Calculations on the H interstitial paired with a C vacancy (H_i–V_C) in diamond (carbon) (net spin 1 μB at charge 0 and 2 μB at charge -1) with HISS (remark: may be a broken-symmetry spin state; this method missed its lab check) yield an ε(0/1−) − E_v of 2.88 eV and an E_c − ε(0/1−) of 3.14 eV.
Calculations on N on the O site (NO) in hexagonal germania (net spin 1 μB at charge +2 and 2 μB at charge +1, in a metastable form at charge +1) with hybrid DFT (HSE06) (remark: it has rearranged away from the named sites; the same atoms are lower as another defect) yield an ε(2+/1+) − E_v of 2.69 eV and an E_c − ε(2+/1+) of 2.90 eV.
With RPBE on rescaled r2SCAN geometries, we obtain for an additional Ar atom in a-WN (in one cell, at the highest saddle of the easiest endless path, with nearby atoms W 2.22, N 2.35, N 2.41, W 2.47, N 2.54 Å away, without zero-point energy) (remark: not checked against measurements; a most stable site has a host atom moved to another place, and a lower one may have been missed; for H in metallic glasses such barriers are mostly above the measured ones; a learned potential made the glass) an energy barrier to diffusion E_diff of 4.45 eV.
With binary-encounter-Bethe (BEB) theory on Hartree-Fock orbitals with an ωB97M-V threshold, we obtain for gaseous ZnEt(OEt) (name: ethoxo(ethyl)zinc) (remark: not checked against measurements) an electron-impact TICS at 10 eV of 0.0888 Å².
With rev-vdW-DF2, we obtain for SiHBr3(ads) → SiHBr2(ads) + Br(ads) on hexagonal MoSi2(10-11) (Si termination) (remark: not checked against measurements; the surface itself rearranges; a bond is so stretched that an adsorbate may be little more than its pieces) a reaction energy with each species adsorbed separately of -1.30 eV.
With r2SCAN with a full core hole, we obtain for an O atom (neighbours Ga at 1.87 Å (which has 4 O), Ga at 1.90 Å (4 O), Ga at 1.91 Å (4 O); 2.51 Å from the defect) at an O vacancy (charge 0; the missing O was bonded to 2 Ga and 1 Zn; nearest metals Ga at 1.6 Å, Zn at 1.8 Å, Ga at 2.3 Å, Ga at 2.5 Å and Zn at 3.4 Å) in non-crystalline Ga-Zn oxide of metal composition Ga:Zn = 2:1 (1 eV broadening, energy scale calibrated to ZnO's measured peak) (remark: not checked against measurements; a learned potential made the glass) an O K-edge absorption cross section at the 1st of 2 peaks of 1.52 Mb and a peak absorption cross section at the oxygen K edge (2nd peak out of 2) of 0.99 Mb.
Calculations on an M-phase (P21/c) Hf0.5Zr0.5O2 (-111) film with 5 layers of metal ions and vacuum on both sides (Hf and Zr in alternate planes, with 4 HF taken up on each face per 44 Å² cell) with r2SCAN on r2SCAN+rVV10 geometries (remark: not checked against measurements; sensitive to the arrangement of H) yield a vacuum-level difference ΔE_vac between the two sides (absolute value) of 0.03 eV.
With DFT (r2SCAN), we obtain for an O atom (bonded to 3 In; to 3 In and 1 Ga without the defect; 1.91 Å from the defect) at an O vacancy holding one H (charge +1; as H on metal; the missing O was bonded to 2 In and 2 Ga; nearest metals In at 1.9 Å, Ga at 2.0 Å, In at 2.1 Å, Ga at 2.9 Å and Ga at 3.6 Å) in non-crystalline In-Ga oxide of metal composition In:Ga = 2:1 (remark: not checked against measurements; a learned potential made the glass; includes a lasting rearrangement of the glass; without the cell's charged background, about 0.2 eV higher per unit of positive charge; with the core hole its sign may differ) a ΔE_B(O 1s, initial state) with respect to the pristine-film O average of -0.43 eV and a change in the atom's initial-state O 1s binding energy on introducing the defect of -0.37 eV.
With r2SCAN+rVV10, we obtain for the band of the antisymmetric deformation of CH3 bonded to Si (4 modes per cell) at the reacting site after the step O-H* + SiMe3(NEt2) → O-SiMe2(NEt2)* + CH4 on OH-terminated amorphous SiO2 (4.1 OH nm⁻²) (1.5 nm² cell) (remark: not checked against measurements; one small patch, and a learned potential made the glass; the product may have lower forms) a per-cell infrared absorption intensity for light polarized normal to the surface of 7.1 km/mol.
With RPBE on r2SCAN+rVV10 geometries, we obtain for a short-circuited Pt(111)/Hf0.5Zr0.5O2(111)/Pt(111) capacitor with the film in the ferroelectric Pca2_1 phase (8 cation planes thick, ordered alloy, fcc Pt strained to fit the film, abrupt single-domain model, polarization counted from cubic fluorite) (remark: not checked against measurements; an electrode reconstructed) a through-thickness electric field in the film (positive along P, negative against it) of -0.1 MV/cm.
Calculations on a surface Hf atom (bonded to 6 O, and to Cl of the adsorbate; 1.3 Å below the adsorbate-free surface's top heavy atom; one of 4 alike) beside reacted SiMeCl3 (split into CH3Cl2Si (on Hf and O) and Cl (on Hf)) on bare (-111) surface of monoclinic HfO2 (coverage 0.76 per nm²) with HSE06 ΔSCF on r2SCAN+rVV10 geometries (remark: its lab check passed, but had no case like this; other products may be lower; less sure for a transition metal in a compound) yield a Hf 4f7/2 BE shift from the substrate signal of 0.15 eV.
Calculations on an O atom (bonded to 1 In and 2 Ga at 1.85 to 2.05 Å) in non-crystalline In-Ga oxide of metal composition In:Ga = 1:2 (defect-free, quenched sample 4) with r2SCAN with semicore states (remark: such values missed their lab check; a learned potential made the glass) yield an electric quadrupole coupling constant C_Q of the O-17 nucleus of 5.21 MHz.
Calculations on the reaction Hf(MeCp)* → Hf(cyclo[C(CH2)CHCHCHCH])* + H* on Si-terminated HfSi(210) (axes b < c < a) with optB88-vdW//rev-vdW-DF2 (remark: this method puts whole depositions too far uphill) yield a reaction energy with each species adsorbed separately of 0.08 eV.
With DD-r2SCAN + one-dimensional multiphonon theory with HSE06 coupling, we obtain for As on the O site (AsO) in m-zirconium dioxide (on the O site with 3 Zr neighbours at a mean 2.09 Å, net spin 0 μB at charge +3 and 1 μB at charge +2, in a metastable form at charge +3) (remark: it has rearranged away from the named sites; one charge is never the lowest (negative U); other routes probably dominate; such values missed their lab check badly, and real capture can be far faster) a direct nonradiative multiphonon electron capture cross section at T = 300 K, initial charge state +3 of 3e-20 cm².
Calculations on Li on Hf's site in HfB2 [P6/mmm] with DFT (r2SCAN) yield a Bader charge on Li of 0.88 e, a local magnetic moment on Li of 0 μ_B, an Ω_rel of -2.3 Å³, a shortest lithium-boron distance of 2.48 Å and a shortest lithium-hafnium distance of 3.11 Å.
Calculations on the W interstitial (W_i) in zinc-blende gallium arsenide (charge +2, spin 1, about C3v symmetry, nucleus: As with 4 Ga at 2.46 to 2.55 Å and 1 W at 2.85 Å, 2.85 Å from the atom with the most spin, mean of 3 alike) with PBEsol on HSE06 geometries yield a quadrupole coupling constant e²qQ/h of ⁷⁵As of 56.3 MHz and an atomic spin population (Voronoi partitioning) of 0.032 electrons.